Computed values

cubic Y2O3 (Ia-3), V_O, charge +1, spin 1/2, about C1 symmetry, nucleus: Y with 5 O at 2.18 to 2.30 Å, 4.25 Å from the atom with the most spin
functional: PBEsol on HSE06 geometries
remark: hardly checked against measurements for such a metal; the orbital term is left out, and may be large; the isotropic part lacks core polarization
isotropic ⁸⁹Y hyperfine coupling a: -61.7 MHz
axial ⁸⁹Y hyperfine coupling b (A∥ = a + 2b): -4.06 MHz